Calculations on Si-site Ni in zinc-blende Si₀.₅Ge₀.₅ (an ordered alloy, charge -2, spin 1, about C3v symmetry, nucleus: Ni with 4 Ge at 2.33 Å, part of the defect and with the most spin) with PBEsol on HSE06 geometries (remark: transition-metal guests' couplings missed their lab check; not a gapped ground state in this method; much of the isotropic part may be the PAW potential's error; the orbital term is left out, and may be large) yield an A_iso(⁶¹Ni) of 7.36 MHz.
With DD-PBE0 on HSE06 geometries, we obtain for Si-site Ni in 3C-carborundum (3C polytype, charge +1, spin 1/2, about C3v symmetry, nucleus: Ni with 4 C at 1.92 to 1.93 Å, part of the defect and with the most spin) (remark: transition-metal guests' couplings missed their lab check; much of the isotropic part may be the PAW potential's error; the orbital term is left out, and may be large) an A_iso(⁶¹Ni) of 27.7 MHz.